Within rev-vdW-DF2//r²SCAN+rVV10, the reaction O-SiMe3* + AlMe2(OiPr) → O-AlMe(OiPr)* + SiMe4 (inhibitor's displacement; following O-H* + SiMe3(NMe2) → O-SiMe3* + HNMe2; the grafted Si is bonded to one O of the surface) on α-cristobalite SiO2(101) with 4.9 single silanols per nm² (1.63 nm² cell) (remark: not checked against measurements) is found to have an energy of adsorption before reaction, with negative values for bound states of -1.40 eV, an energy of reaction between isolated reactants and isolated products of -1.14 eV, a best-site reaction energy including product desorption, from separated reactants to separated products (best of the sites found) of -1.46 eV, an energy of reaction from isolated reactants to adsorbed products, before any product desorbs of -1.57 eV and a desorption energy of the gaseous product of 0.43 eV.
Within RPBE//r²SCAN+rVV10, the reaction C2H2(g) → C2H2* (addition to dangling bonds; one C atom bonds to each site) at the two atoms of one dimer (bare Ge and bare Ge) on Si(001)-(2×1):H surface, apart from the reacting sites (surface cell area 2.36 nm²) (remark: not checked against measurements) is found to have an energy of adsorption before reaction, with negative values for bound states of -0.03 eV and a reaction energy from separated reactants to product of -1.43 eV.
Within ωB97M-V//r²SCAN+rVV10 with a CCSD(T) cluster correction, the reaction SiCl2(g) + Cl* → SiCl3* (insertion in a surface bond) at a surface Si atom on Cl-covered Si(110) (surface cell area 1.25 nm²) (remark: not checked against measurements; includes the strain of a crowded layer) is found to have an energy of adsorption before reaction, with negative values for bound states of -0.36 eV and a reaction energy from separated reactants to product of -0.92 eV.